According to HSE, Fr2ZnF4 [I4/mmm, No. 139] has a theoretical band gap of 6.31 eV.